{"formula": "PtSiS", "sg": "Pca21", "xc": "HSE", "mean electron effective mass [electron masses]": 0.28}
{"formula": "Sr2MgIr4Ge3", "sg": "P-4m2", "xc": "r2SCAN+rVV10+SOC", "density of states within about 0.4 eV of the Fermi level [states/eV per atom]": 0.376}
{"formula": "Pt2Sn2TaSe10", "sg": "P-3m1", "case": "F_{i}^{0} center, 45-atom supercell, referenced to the pure elements", "xc": "r²SCAN", "remark": "doubtful: it includes the strain energy of another functional's geometry", "formation energy [eV]": -2.64}
{"formula": "SnAg2BaS3Se", "sg": "P1", "case": "P_{Se} center, on 1 of 4 sublattice sites", "xc": "r²SCAN", "substitution energy [eV]": 1.66}
{"formula": "SnLiRbF6", "sg": "P312", "xc": "GGA-PBEsol", "formation energy [eV per atom]": -2.76}
{"formula": "SnZnTl2S4", "sg": "C2", "xc": "SCAN+rVV10", "hole mass (harmonic mean over directions) [m_e]": 0.718}
{"formula": "Ta4Ti3SiC4", "sg": "P3m1", "case": "Nb_{Ta} center (site 1 of 4), on 1 of 16 sublattice sites", "xc": "r²SCAN", "substitution energy [eV]": 0.02}
{"formula": "Cu5Ni6Ta", "sg": "P2/m", "case": "(001)-oriented surface, slab thickness = 6.1 Å", "xc": "r²SCAN", "work function [eV]": 4.77}
{"formula": "W2S5O", "sg": "I4/mmm", "xc": "vdW-DF-C09", "remark": "doubtful: the cell and its end members may not have kept one structure", "energy of mixing from WO3 and WS3 in the Pm-3m structure [meV/atom]": 38.79}
{"formula": "orthorhombic CuGeO3", "sg": "Pmma", "case": "B substituting for Ge, 1 in 8", "xc": "HSE06+D3(BJ)", "remark": "not the ground state; doubtful: it includes the strain energy of another functional's geometry", "substitution energy [eV]": 0.68}
{"formula": "Sc3Zn2In", "sg": "P4/mmm", "xc": "HSE", "remark": "doubtful: it includes the strain energy of another functional's geometry", "formation energy [eV per atom]": -0.45}
{"formula": "CuYAs2", "sg": "I4/mmm", "xc": "HSE", "remark": "doubtful: it includes the strain energy of another functional's geometry", "formation energy [eV per atom]": -0.96}